Computed values

At the a mean-field microkinetic model on RPBE//rev-vdW-DF2 (worse than guessing on published processes) level, thermal Ru ALD on Ru(0001) (Ru(p-cymene)(TMM)/purge/CH3OH/purge) (doses: 10 Pa for 2 s then 100 Pa for 10 s, with 5 s purges, cymene: p-cymene, tmm: trimethylenemethane) (remark: this model missed its lab check; the model has no sink for the precursor's carbon, so any that stays limits growth; no growth of Ru; that may be false, as this functional puts deposition too far uphill) shows a net Ru loading per cycle at T = 100 °C of 0.00 atoms/nm², a net Ru loading per cycle at T = 200 °C of 0.00 atoms/nm², a net Ru loading per cycle at T = 300 °C of 0.00 atoms/nm² and a net Ru loading per cycle at T = 400 °C of 0.00 atoms/nm².